First-principles data

## rhodium (Rh) in Fm-3m, brittle cleavage along a (111) sheet of Zn solutes occupying Rh lattice sites, 4.0 Zn atoms/nm² (1 per 4 primitive surface cells), charge-neutral supercell, cleaved between atomic layers 2.19 Å apart
r2SCAN meta-GGA results
remark: r2SCAN probably overstates the clean faces' magnetism
traction (at a rigid opening of 0.25 Å): 27.6 GPa
traction (at a rigid opening of 0.45 Å): 32.7 GPa
traction (at a rigid opening of 0.65 Å): 30.9 GPa
traction (at a rigid opening of 0.9 Å): 25.5 GPa
traction (at a rigid opening of 1.4 Å): 14.4 GPa
traction (at a rigid opening of 2.2 Å): 4.78 GPa

## tetragonal (P42/nmc) ZrO2 with Si on 3.12% of the cation sites and Ti on 3.12% of the cation sites, stress-free, one quasi-random Zr30SiTiO64 cell
r2SCAN meta-GGA results
remark: not checked against measurements
mean optical permittivity: 5.04

## boron nitride (BN) in F-43m, defect pair of C at the B position and C at the B position, charge 0, atom: C with 3 N at 1.47 Å and 1 C at 1.53 Å, part of the defect
PBEsol ΔSCF on r²SCAN geometries results
remark: such values missed their lab check
core-level C 1s binding-energy shift (relative to C on N's site at charge -1): 7.45 eV

## bare Cu2O(111) surface, C atom (bonded to 3 H and O) of intact adsorbed MeOH, θ = 0.81 nm⁻²
r²SCAN ΔSCF on r²SCAN+rVV10 geometries results
remark: not checked against measurements; another termination may be more stable; the surface is metastable, as it has a lower form; includes a rearrangement of the slab
initial-state part of the C 1s shift (relative to C bonded to 3 H and O in gaseous MeOH): 1.44 eV

## BiSbTe3 in P2/m, Gd at the Bi position, ordered alloy
DD-RSH-CAM results
remark: this method missed its lab check
only stable charge: 0.00 e

## Ir(111), with a quarter layer of O in fcc hollows (2×2), surface O atom (bonded to 2 Ir, and to Ru of the adsorbate; 0.4 Å above the adsorbate-free surface's top heavy atom) beside the adsorbed product of the step Ru(EtCp)2 → Ru(EtCp)* + EtCp*, coverage 0.98 per nm²
r²SCAN+rVV10 results
remark: the product may have lower forms
shortest bond length O-Ir: 2.05 Å
longest bond length O-Ir: 2.11 Å
bond length O-Ru (to the adsorbate): 2.01 Å

## initially clean bixbyite In2O3(111) with 5.1 O atoms per nm² each replaced by 2 F, reaction O(surface) + 2 HF(g) → 2 F(surface) + H2O(g), 1.78 nm² supercell
HSE06//r²SCAN+rVV10 results
remark: not checked against measurements; a rebuilt layer, which a real surface needn't reach
mean reaction energy (from 3.4 per nm² up to this coverage): -1.19 eV

## elementary step SiH3N(CH3)2* → SiH2N(CH3)2* + H* on tetragonal MoSi2(112) (Si termination) with CO pre-adsorbed at 8.1 per nm², supercell area of 1.24 nm²
r²SCAN+rVV10//rev-vdW-DF2 results
remark: the same calculation in rev-vdW-DF2 missed its lab check on clean surfaces' barriers; the layer has a lower arrangement that the search missed; the surface itself rearranges; counts from the reactant's rearranged layer; the top may be too high, as its layer is in a higher form than the reactant's; may include a further rebuilding of the surface; only an estimate, as no saddle converged
energy of the transition state relative to the gas-phase reactant: 0.66 eV